Computed values

Task: estimate the r2SCAN+rVV10 result for a rearranged form of fluorinated monoclinic ZrO2(-111), with F, after adsorbing 0.8 HF per nm² (1.33 nm² cell) (remark: a rebuilt layer, which a real surface needn't reach).
Answer: shift of the vacuum level from the unmodified surface (against the potential deep in the slab) 0.04 eV

Task: estimate the rev-vdW-DF2 result for the ruthenium (10-15) surface with adsorbed CH3O (simulation cell of 1.35 nm² in the surface plane) (remark: a forced packing, past saturation).
Answer: mean formation energy per adsorbate (11.8 per nm², against CH4(g), H2O(g) and H2(g)) 1.03 eV

Task: estimate the HSE06 on r2SCAN+rVV10 geometries result for a free-standing (110) film of 4 cation layers cut from tetragonal (P42/nmc) HfO2 (indexed on a 3.6 × 3.6 × 5.2 Å cell, bare, held to its symmetry) (remark: not checked against measurements; keeps its phase only while its symmetry is held; the k-mesh can miss a band edge).
Answer: electron affinity (from the bulk band edge, mean of both faces) 2.84 eV

Task: estimate the scalar-relativistic CCSD(T) result for a pair of neutral Cr and Pd atoms in vacuum (collision treated classically, repulsive wall only, lowest state found, as a function of relative translational energy) (remark: not checked against measurements; less sure, as one determinant describes the pair poorly).
Answer: momentum-transfer cross section (at 100 eV) 3.83 Å², momentum-transfer cross section (at 300 eV) 2.43 Å², momentum-transfer cross section (at 1000 eV) 1.37 Å² and momentum-transfer cross section (at 3000 eV) 0.725 Å²

Q: What does r2SCAN ΔSCF give for an O atom (neighbours Ga at 1.84 Å (which has 4 O), Ga at 1.84 Å (4 O), In at 2.50 Å (5 O); 2.35 Å from the defect) at interstitial H (charge -1; as H on metal; nearest metals In at 1.8 Å, In at 1.9 Å, Zn at 2.6 Å, Ga at 2.8 Å and In at 3.4 Å) in low-density amorphous InGaZnO4 (5.24 g/cm³) (remark: not checked against measurements; a learned potential made the glass; usually not the lowest form at this charge; includes a lasting rearrangement of the glass; without the cell's charged background, about 0.2 eV higher per unit of positive charge)?
A: The core-level O 1s binding-energy shift (relative to its element's mean in the defect-free film) is -0.15 eV.

Task: estimate the harmonic transition-state theory on optB88-vdW//rev-vdW-DF2 result for the reaction AlH(iPr-amd)* → AlH* + iPr-amd* on Al-terminated θ-CuAl2(001) (iPr-amd: N,N'-diisopropylacetamidinate) (remark: the same calculation in rev-vdW-DF2 missed its lab check on barriers; the saddle has no imaginary mode on a rigid slab).
Answer: log10 of the forward rate constant in s⁻¹ (200 °C) 0.9, log10 of the forward rate constant in s⁻¹ (300 °C) 3.1, log10 of the forward rate constant in s⁻¹ (400 °C) 4.6 and log10 of the backward rate constant in s⁻¹ (300 °C, per site at unit coverages) 2.8

Q: What does ωB97M-V/C-PCM//B3LYP-D4 give for Si–N bond cleavage in Si(NH2)3-NHSi(NH2)3 (silicon nitride cluster model) via acid hydrolysis with aqueous H3O⁺ (explicit solvation by 3 further H2O, 1 mol dm⁻³ etchant, by an associative mechanism) (remark: this method missed its lab check)?
A: The Gibbs energy of the reactant complex relative to the separated reactants (25 °C) is -41.2 kJ/mol, the Gibbs energy of the first transition state relative to the separated reactants (Si-O forms, 25 °C) is -6.4 kJ/mol, the Gibbs energy of the first intermediate relative to the separated reactants (adduct, 25 °C) is -33.6 kJ/mol, the Gibbs energy of the second intermediate relative to the separated reactants (adduct, 25 °C) is -55.9 kJ/mol, the Gibbs energy of the third transition state relative to the separated reactants (H transfer, 25 °C) is -43.3 kJ/mol and the Gibbs energy of the third intermediate relative to the separated reactants (adduct, 25 °C) is -84.6 kJ/mol.

Q: What does a mean-field microkinetic model on RPBE//rev-vdW-DF2 (worse than guessing on published processes) give for thermal (plasma-free) ALD of Mo on Mo(321), Mo(CO)6 + H2O chemistry (doses: 10 Pa for 2 s then 100 Pa for 10 s, with 5 s purges) (remark: this model missed its lab check; every site acts as a step edge in the model; the model has no sink for the precursor's carbon, so any that stays limits growth; saturation is unsure, as dense layers rebuild the surface; unlimited, CVD-like growth from an endless supply of gas, with solid C favoured; the precursor alone deposits more if its residues can form a compound)?
A: The net Mo growth per cycle (100 °C) is 1.9 atoms/nm² and the net Mo growth per cycle (200 °C) is 5.8 atoms/nm².

Task: estimate the HSE06 result for the Ta_Si defect in zinc-blende carborundum (ground-state structure at each charge state q) (remark: not checked against measurements).
Answer: relaxation volume (charge +1, Fermi level at the valence band top) 7.4 Å³, relaxation volume (charge +1, Fermi level at the conduction band bottom) 6.9 Å³, slope of the formation energy with tensile biaxial strain in the (001) plane (charge +1, Fermi level at the valence band top) -141 meV/% and slope of the formation energy with tensile strain under uniaxial stress along [110] (charge +1, Fermi level at the valence band top) -75 meV/%

Q: What does harmonic transition-state theory on optB88-vdW//rev-vdW-DF2 give for the reaction CH3NCHC(CH2)O(a) → CH3NCC(CH2)O(a) + H(a) on δ-Ni2Si(100), Ni termination, b < a < c axis convention (remark: the same calculation in rev-vdW-DF2 missed its lab check on barriers)?
A: The log10 of the forward rate constant in s⁻¹ (200 °C) is 4.2, the log10 of the forward rate constant in s⁻¹ (300 °C) is 5.8, the log10 of the forward rate constant in s⁻¹ (400 °C) is 7.0 and the log10 of the backward rate constant in s⁻¹ (300 °C, per site at unit coverages) is 11.1.

Task: estimate the r2SCAN-D4//ωB97X-D3(BJ) result for the gas-phase dissociation GeMeBr3 → GeBr3 + CH3 (remark: not checked against measurements).
Answer: bond dissociation energy at 0 K 2.87 eV

Q: What does ωB97X-D3(BJ) give for the gas-phase silylation Rh(hfac)(CO)2 + SiH4 → Rh(SiH3)(CO)2 + Hhfac (Hhfac: hexafluoroacetylacetone (enol), hfac: hexafluoroacetylacetonate)?
A: The transition-state entropy at 298 K and 1 bar (relative to the separated reactants, singlet path) is -122.5 J/(mol K) and the zero-point contribution to the transition-state enthalpy (relative to the separated reactants, singlet path) is -1.3 kJ/mol.

Q: What does r2SCAN+rVV10 give for the reaction AsH3(g) → AsH2* + H* (dissociative adsorption; AsH2 goes to the Si atom and H to the Ge atom) at the two atoms of one dimer (bare Si and bare Ge) on clean Si0.75Ge0.25(001)-(2×1) strained to Si (−1.0%) (2.36 nm² slab cell) (remark: not checked against measurements; one random arrangement of the alloy)?
A: The adsorption energy before reaction (negative if bound) is -1.01 eV and the reaction energy (from the separated reactants to the product) is -2.03 eV.

Q: What does r2SCAN give for a Ga atom (bonded to 5 O; 3.21 Å from the defect) at interstitial H (charge -1; as a hydroxyl; nearest metals Ga at 2.3 Å, Ga at 2.4 Å, In at 2.6 Å, Ga at 2.8 Å and Ga at 3.0 Å) in In-Ga-O in the amorphous phase (In:Ga at. ratio 1:5) (remark: not checked against measurements; a learned potential made the glass; metals trap two of the electrons, and in HSE06 such forms are almost never as stable as charge +1; without the cell's charged background, about 0.2 eV higher per unit of positive charge; with the core hole its sign may differ)?
A: The initial-state Ga 1s binding-energy shift (relative to its element's mean in the defect-free film) is -0.10 eV and the initial-state Ga 1s binding-energy shift (relative to the same atom without the defect) is -0.31 eV.

Q: What does HISS give for the Nb_Si defect in elemental silicon-I (total spin moment of 0 μB in the +1 charge state and 1 μB in the 0 charge state) (remark: such values missed their lab check)?
A: The relaxation energy (charge +1, from the geometry of charge 0) is 0.17 eV and the relaxation energy (charge 0, from the geometry of charge +1) is 0.52 eV.

Q: What does DD-r2SCAN give for the Mg_Al–Si_Al complex in wurtzite aluminium nitride (ground-state structure at each charge state q) (remark: not checked against measurements)?
A: The relaxation volume (charge +1, Fermi level at the valence band top) is 1.8 Å³, the relaxation volume (charge +1, Fermi level at the conduction band bottom) is 8.9 Å³, the slope of the formation energy with tensile biaxial strain in the (001) plane (charge +1, Fermi level at the valence band top) is -1 meV/%, the slope of the formation energy with tensile strain under uniaxial stress along [100] (charge +1, Fermi level at the valence band top, minimum over orientations) is -10 meV/% and the slope of the formation energy with tensile strain under uniaxial stress along [100] (charge +1, Fermi level at the valence band top, maximum over orientations) is 4 meV/%.

Task: estimate the rev-vdW-DF2 result for the band of the symmetric Mo-O stretch of O bonded to Mo (one mode per cell) at the reacting site after the step O-H* + MoO2Cl2 → O-MoO2Cl* + HCl on hydroxylated MgO(111), with 13.1 bridging OH per nm² (lateral cell size 0.9 nm²) (remark: such values missed their lab check in r2SCAN+rVV10; the product may have lower forms).
Answer: harmonic wavenumber 943 cm-1

Q: What does r2SCAN give for the Cl_O defect in cubic yttrium(III) oxide (in the q = +1 charge state)?
A: The Bader charge of O (one atom 3.3 Å from the defect's centre) is -1.46 e, the Bader charge of O (one atom 3.5 Å from the defect's centre) is -1.46 e, the Bader charge of O (one atom 3.6 Å from the defect's centre) is -1.46 e, the Bader charge of O (mean over 2 atoms 3.7 Å from the defect's centre) is -1.46 e, the Bader charge of O (one atom 4.4 Å from the defect's centre) is -1.45 e and the Bader charge of O (one atom 4.6 Å from the defect's centre) is -1.45 e.

Task: estimate the optB88-vdW//r2SCAN+rVV10 result for the reaction Ru(PhEt)(Et-chd·H)* + H2 → RuH(PhEt)(Et-chd·H)* + H* (with that H on an atom that held the fragment) on Cu2O(100) with 5.6 bridging OH per nm² (a model of copper's native oxide), carrying the product of O-H* + Ru(PhEt)(Et-chd) → O-Ru(PhEt)(Et-chd·H)* (lateral cell area: 1.43 nm²) (remark: not checked against measurements; a lower path may exist).
Answer: activation barrier (from the adsorbed state) 1.07 eV and transition-state energy (relative to the separated reactants) 0.94 eV

Q: What does transition-state theory on PBE0-D3(BJ) give for the gas-phase reaction TeH(nPr) → TeH2 + propene (remark: not checked against measurements)?
A: The log10 of the high-pressure rate constant in s⁻¹ (200 °C) is -8.6, the log10 of the high-pressure rate constant in s⁻¹ (300 °C) is -4.6 and the log10 of the high-pressure rate constant in s⁻¹ (400 °C) is -1.7.

Task: estimate the HSE06 (partly with r2SCAN force constants) + T-matrix and Boltzmann transport result for the B_As defect in zinc-blende indium monoarsenide ([defect] = 1×10²⁰ cm⁻³, q = -2, ignoring scattering from mobile carriers) (remark: the same calculation in r2SCAN missed its lab check on dopants that give free carriers).
Answer: lattice thermal conductivity at 300 K (with only the defect's mass change) 24.2 W/(m K)

Q: What does r2SCAN+rVV10 give for the reaction O-H* + MoOCl4 → O-MoOCl3* + HCl on amorphous SiO2 with 4.1 OH/nm² (lateral cell area: 1.45 nm²) (remark: one patch of a glass that a learned potential made; the slab has a lower form)?
A: The H-Cl distance at the transition state (a bond that the reaction forms) is 1.79 Å, the Mo-O distance at the transition state (a bond that the reaction forms) is 2.05 Å, the O-H distance at the transition state (a bond that the reaction breaks) is 1.05 Å, the Mo-Cl distance at the transition state (a bond that the reaction breaks) is 2.80 Å, the lower bound on the transition state's imaginary frequency is 129 cm-1 and the zero-point correction to the transition-state energy (relative to the separated reactants) is -0.10 eV.

Q: What does r2SCAN give for ZrO2 (polar orthorhombic Pca2₁) doped with Be on 6.25% of the cation sublattice and charge-balanced by vacancies on 3.12% of O sites (fully relaxed, single Zr30Be2O62 SQS) (remark: not checked against measurements)?
A: The Hill bulk modulus is 186 GPa and the Hill shear modulus is 91 GPa.

Task: estimate the LAK on r2SCAN geometries result for an O atom (bonded to 1 In and 3 Zn; 3.36 Å from the defect) at an O vacancy holding one H (charge -1; as H on metal; the missing O was bonded to 4 Zn; nearest metals Zn at 1.8 Å, Zn at 1.9 Å, Zn at 2.2 Å, Zn at 2.8 Å and Zn at 3.4 Å) in In-Zn-O in the amorphous phase (In:Zn at. ratio 1:5) (remark: such values missed their lab check; a learned potential made the glass; it may ionize in a larger cell; metals trap two of the electrons, and in HSE06 such forms are almost never as stable as charge +1).
Answer: quadrupole coupling C_Q of ¹⁷O 2.56 MHz

Task: estimate the scalar-relativistic PBE0 result for a pair of neutral Co and Re atoms in vacuum (state: lowest found, energy reference: free atoms) (remark: not checked against measurements; lacks spin-orbit coupling, which matters here).
Answer: interaction energy (1 Å apart) 132.6 eV, interaction energy (1.1 Å apart) 78.23 eV, interaction energy (1.2 Å apart) 45.65 eV, interaction energy (1.3 Å apart) 26.35 eV, interaction energy (1.4 Å apart) 15.09 eV and interaction energy (1.5 Å apart) 8.624 eV

Task: estimate the LAK on r2SCAN geometries result for an O atom (bonded to 3 In; to 3 In and 1 Zn without the defect; 1.62 Å from the defect) at an O vacancy (charge +2; the missing O was bonded to 3 In; nearest metals In at 2.3 Å, In at 2.3 Å, In at 2.5 Å, In at 3.1 Å and In at 3.2 Å) in amorphous InGaZnO_x (In/Ga/Zn molar ratio 10/1/1) (remark: such values missed their lab check; a learned potential made the glass; the sign means little, as η is near 1).
Answer: quadrupole coupling C_Q of ¹⁷O 3.70 MHz

Task: estimate the harmonic transition-state theory on RPBE//rev-vdW-DF2 result for the reaction Ru(dmbd)* → Ru(CH3C(CH2)C(CH2)CH2)* + H* on Al-terminated RuAl(100) (dmbd: 2,3-dimethylbutadiene) (remark: the barrier may be too low, as DFT didn't follow the whole path).
Answer: log10 of the forward rate constant in s⁻¹ (200 °C) 3.6, log10 of the forward rate constant in s⁻¹ (300 °C) 5.2, log10 of the forward rate constant in s⁻¹ (400 °C) 6.3 and log10 of the backward rate constant in s⁻¹ (300 °C, per site at unit coverages) 9.2

Task: estimate the scalar-relativistic r2SCAN result for a pair of neutral Mg and Ca atoms in vacuum (lowest-energy spin-unrestricted solution found).
Answer: expectation value of S² (1.5 Å apart) 2.04, expectation value of S² (1.6 Å apart) 2.05, expectation value of S² (1.8 Å apart) 2.06, expectation value of S² (2 Å apart) 2.08, expectation value of S² (2.2 Å apart) 1.07 and expectation value of S² (2.4 Å apart) 2.03

Task: estimate the rev-vdW-DF2 result for an ordered monolayer of the thiol C12H26S (R-SH → RS* + ½ H2, R = dodecyl) on bare Ir(111) (3.93 molecules per nm², 1 per cell) (remark: this kind of calculation missed its lab check; such tilts were far too large).
Answer: tilt of the tails from the surface normal 46 degrees

Q: What does HSE06 on r2SCAN geometries give for P-doped Si3Ge (P-4m2, 3.12% of Ge sites substituted, 3.8×10²⁰ cm⁻³) (ordered alloy, periodic dopants in charge state q = 0, undoped lattice parameters from r2SCAN, w/o SOC) (remark: this method missed its lab check)?
A: The computed change in the band gap on doping (between the host-like band edges) is -0.056 eV.

Task: estimate the HSE06 on r2SCAN geometries result for an In atom (bonded to 5 O at 2.06 to 2.21 Å) in amorphous In-Zn oxide (In:Zn = 1:1) (defect-free, quenched sample 4) (remark: such values missed their lab check, which had only other elements; a learned potential made the glass).
Answer: quadrupole coupling C_Q of ¹¹⁵In 211 MHz

Q: What does r2SCAN+rVV10 give for tin-doped o-Hf0.5Zr0.5O2 (Pbcn), dopant content 37.5% of cation sites (fully relaxed, single Sn12Hf10Zr10O64 SQS)?
A: The volume per cation site is 36.21 Å³.